- NaLiTa2O6 (space group R32): HSE06@PBE computed Eg (direct) 4.833 eV
- Pr2NiTiO6 (space group Fm-3m), at p = 4 GPa: PBEsol length of lattice vector a 7.599 Å, ρ 7.333 g cm⁻³, mean NN distance 2.055 Å, d_min(Ni–first shell) 1.897 Å, longest Ni–neighbour distance in the first coordination sphere 1.897 Å, volumetric strain -1.948 %
- RbFeBr4 (space group P4/mmm): PBEsol magnetization M 0.00 Bohr magnetons per atom
- Pb2TiSiO6 (space group P4/mmm), at p = 5 GPa: PBE length of lattice vector a 5.354 Å, lattice parameter c 3.904 Å, ρ 8.700 g cm⁻³, mean NN distance 2.020 Å, d_min(Pb–first shell) 2.677 Å, longest Pb–neighbour distance in the first coordination sphere 2.721 Å
- PbCd2F6 (space group I4/mmm), +1.5% biaxial strain parallel to (001): HSE06@PBE computed bandgap energy 3.92 eV
- Li4SiGeO6 (space group Cm), +2.4% uniaxial strain along [001]: vdW-DF2 V/N 11.2 Å³ per atom
- willemite-II silicon nitride: PBE length of lattice vector a 6.488 Å, ρ 3.412 g cm⁻³, mean NN distance 1.756 Å, d_min(N–first shell) 1.756 Å, longest N–neighbour distance in the first coordination sphere 1.756 Å; vs measured: Si3N4 (phase not stated): density = 3.1 g/cm³ (bulk)
- HfTiN (space group Cmmm): PBE V/N 13.9 Å³ per atom